Computed values

r2SCAN predicts that cubic TiFeCuAl [F4̄3m] has a states at the Fermi level of 0.60 per eV per atom.
r2SCAN predicts that tetragonal HgFe(SCN)₄ [I4̄] has a gap slope with pressure of -65.7 meV/GPa, a calculated gap slope with log volume of 0.40 eV, a calculated least direct gap slope with log volume of -0.08 eV, a log moment slope with log volume of 0.02 and a hydrostatic bulk modulus of 6.1 GPa.
r2SCAN gives rhombohedral Ca₄ZrNb₃N₈ [R3̄m] a mean Bader charge (Ca) of 1.39 e, a mean Bader charge (Zr) of 2.24 e, a mean Bader charge (Nb) of 2.18 e and a mean Bader charge (N) of -1.79 e.
r2SCAN+rVV10 predicts that monoclinic Tl₂MnV₂Se₆ [C2/m] has a sizes of spin moments (with spin-orbit coupling, Mn) of 3.65 μB, a sizes of spin moments (with spin-orbit coupling, V) of 1.81 μB, a sizes of spin moments (with spin-orbit coupling, Se) of 0.13 μB and a net spin moment (with spin-orbit coupling) of 7.03 μB per formula unit.
r2SCAN+rVV10 gives monoclinic TeSe₂ [C2] a volume of 28.8 Å³ per atom.
r2SCAN+U gives triclinic V₃O₂F₆ [P1̄] a hole mass (at 7° from [1−10]) of 4.6 m_e, a hole mass (at 7° from [110]) of 9.0 m_e and a hole mass (at 8° from the normal to the ab plane) of 22 m_e.
r2SCAN gives orthorhombic MgRuO₄ [Pnc2] a mean Bader charge (Mg) of 1.77 e, a mean Bader charge (Ru) of 2.27 e and a mean Bader charge (O) of -1.01 e.
r2SCAN gives monoclinic SrCa₃Ir [C2/m] an absorption of a small sphere in water (400 to 700 nm) of 38 μm²/μm³ and an absorption of a small sphere in water (700 to 1350 nm) of 7.5 μm²/μm³.
r2SCAN+rVV10 gives monoclinic CsIn₄Cl₅ [C2/m] a nearest neighbours (In–Cl) of 2.94 Å and a nearest neighbours (Cs–Cl) of 3.41 Å.
r2SCAN gives tetragonal SrAuF₄ [I4/mcm] a Neel temperature of 10 K, a mean field temperature of 16 K, a Curie Weiss temperature of -17 K, a magnon bandwidth of 8.4 meV, a fastest magnon speed of 7.2 km/s and a slowest magnon speed of 3.5 km/s.
r2SCAN predicts that monoclinic Ni₃BAs [C2/m] has a mean Bader charge (Ni) of 0.12 e, a mean Bader charge (B) of -0.20 e and a mean Bader charge (As) of -0.17 e.
r2SCAN predicts that orthorhombic Ba₅Mg₂Zn [Pbam] has a plasma frequency of 1.55 eV, a rms Fermi velocity of 2.08 ×10⁵ m/s, a resistivity times mean free path of 46.0 ×10⁻¹⁶ Ω m², a lowest plasma frequency of 1.29 eV, a highest plasma frequency of 1.79 eV and a resistivity times mean free path along best axis of 35.2 ×10⁻¹⁶ Ω m².